Formula, Symmetry, System, Functional, Remark, Result, measured
WSiO4, I-4m2, "Al substituting for W, 1 in 4", r²SCAN, doubtful: it includes the strain energy of another functional's geometry, energy of substitution -5.0 eV, -
ordered Ge0.625Si0.375, P3m1, -, MS2, -, calculated width of the largest electronic gap close to E_F 0.743 eV; calculated E_LUMO − E_HOMO 0.743 eV, -
hcp Al, P63/mmc, "(10-10) surface, 14.8 Å film", GGA-PBE, doubtful: it includes the strain energy of another functional's geometry, specific surface energy 0.8 J/m², "Al (fcc, Fm-3m): mean surface energy = 1.1 J/m²"
Cd2SeTe, P3m1, -, GGA-PBE, -, mean atomic volume 33 Å³/atom, -
BiSbSeTe2, P-1, "P_Se center, sublattice concentration 1/6", r²SCAN+D3(BJ)-ATM, -, calculated width of the largest electronic gap close to E_F 0.545 eV; calculated E_LUMO − E_HOMO 0.000 eV, -
(11-20)-oriented SnGe2SeTe2 surface, P3m1, 8.4 Å thick, GGA-PBE, -, ionization energy 4.8 eV, -
Fe6Sn3SiGe2, P3m1, -, GGA-PBEsol, -, total magnetic moment per atom 0.7 μB per atom, -
TaNbCN, P3m1, -, GGA-PBE, -, length of lattice vector a 3.006 Å; lattice parameter c 5.749 Å, -
Na2Li, P-3m1, -, PET-MAD-S 1.6 (machine-learned potential), -, heat of formation 0.0 eV/atom, -
(110)-oriented LiPN2 surface, I-42d, 4.8 Å thick, PET-OMat-S+D3(BJ) (machine-learned potential), -, specific surface energy 2.3 J/m², -
Al2ZrO5, Cmcm, -, SevenNet-0 (machine-learned potential), -, heat of formation -3.1 eV/atom, -
ordered Mg0.25Cd0.5Hg0.25Te, Cm, "Cu_Cd center (site 2 of 2), dopant: Cu, 25%", RPBE, -, calculated width of the largest electronic gap close to E_F 0.691 eV; calculated E_LUMO − E_HOMO 0.000 eV, -